Crystal, Case, Theory, Remark, Intrinsic coercive field from the path's steepest slope (forward) [MV/cm], Intrinsic coercive field from the path's steepest slope (backward) [MV/cm]
"Ge-substituted Pca2₁ Hf₀.₅Zr₀.₅O₂, 3.12% of cation sites", "stress-free, one quasi-random Zr16Hf15GeO64 cell, uniform polarization reversal with oxygen crossing the cation planes, through Pbcm", r2SCAN+rVV10, this method missed its lab check; real films switch at far lower fields, 15.6, 15.8
Pca2₁ ZrO₂ with Lu on 3.12% and Nb on 3.12% of the cation sites, "stress-free, one quasi-random Zr30LuNbO64 cell, uniform polarization reversal with oxygen crossing the cation planes, through Pbcm", r2SCAN+rVV10, this method missed its lab check; real films switch at far lower fields, 13.8, 13.9
"vacancy-compensated Y-doped Pca2₁ Hf₀.₅Zr₀.₅O₂, Y on 6.25% of cation sites and vacancies on 1.56% of O sites", "(001) film at -1% biaxial strain, one quasi-random Hf15Zr15Y2O63 cell, uniform polarization reversal with the polar and spacer layers swapping roles", DFT (r2SCAN), the same calculation in r2SCAN+rVV10 missed its lab check; real films switch at far lower fields, 10.5, 8.0
polar orthorhombic (Pca21) HfO2 with Al on 3.12% of the cation sites and F on 1.56% of the anion sites, "stress-free, one quasi-random Hf31AlO63F cell, uniform polarization reversal with the polar and spacer layers swapping roles", DFT (r2SCAN), the same calculation in r2SCAN+rVV10 missed its lab check; real films switch at far lower fields, 16.0, 17.7
polar orthorhombic (Pca21) Hf0.5Zr0.5O2 with Ga on 3.12% of the cation sites and Ta on 3.12% of the cation sites, "stress-free, one quasi-random Hf15Zr15GaTaO64 cell, uniform polarization reversal through the tetragonal structure", DFT (LDA), the same calculation in r2SCAN+rVV10 missed its lab check; real films switch at far lower fields, 11.5, 11.8
"HfO₂ (polar orthorhombic, No. 29) doped with La on 3.12% of cation sites and F on 1.56% of anion sites", "stress-free, one quasi-random Hf31LaO63F cell, uniform polarization reversal with the polar and spacer layers swapping roles", DFT (PBEsol), the same calculation in r2SCAN+rVV10 missed its lab check; real films switch at far lower fields, 15.5, 14.1
"vacancy-compensated Ni-doped Pca2₁ HfO₂, Ni on 9.38% of cation sites and vacancies on 4.69% of O sites", "stress-free, one quasi-random Hf29Ni3O61 cell, uniform polarization reversal through the tetragonal structure", DFT (r2SCAN), the same calculation in r2SCAN+rVV10 missed its lab check; probably an upper bound; an electronic state is unsure; real films switch at far lower fields, 11.2, 7.5
cerium-doped Pca2_1 HfO₂ (6.25% of cation sites) with the dopants filling neighbouring cation planes perpendicular to the polar c axis successively, "stress-free, Hf30Ce2O64 cell, uniform polarization reversal with oxygen crossing the cation planes, through Pbcm", DFT (LDA), the same calculation in r2SCAN+rVV10 missed its lab check; real films switch at far lower fields, 17.3, 17.3
polar orthorhombic (Pca21) Hf0.5Zr0.5O2 with Ge on 6.25% of the cation sites, "(001) film at 0% biaxial strain, one quasi-random Hf15Zr15Ge2O64 cell, uniform polarization reversal with the polar and spacer layers swapping roles", DFT (PBEsol), the same calculation in r2SCAN+rVV10 missed its lab check; real films switch at far lower fields, 8.9, 8.0
polar orthorhombic (Pca21) ZrO2 with Ge on 6.25% of the cation sites, "(001) film at 0% biaxial strain, one quasi-random Zr30Ge2O64 cell, uniform polarization reversal through the tetragonal structure", r2SCAN+rVV10, this method missed its lab check; real films switch at far lower fields, 8.4, 6.2
wurtzite Al₀.₆₇Sc₀.₃₃N doped with 8.33% La on the cation sites, "stress-free, one quasi-random Al28Sc16La4N48 cell, uniform polarization reversal through the layered hexagonal structure", r2SCAN+rVV10, this method missed its lab check; real films switch at far lower fields, 19.5, 20.8
HfO₂ in the polar orthorhombic Pca2_1 structure doped with Sn at 3.12% of cation sites and containing uncompensated O vacancies at 3.12% of O sites, "stress-free, one quasi-random Hf31SnO62 cell, uniform polarization reversal with the polar and spacer layers swapping roles", r2SCAN+rVV10, this method missed its lab check; another path to the same state is lower; real films switch at far lower fields, 15.7, 13.5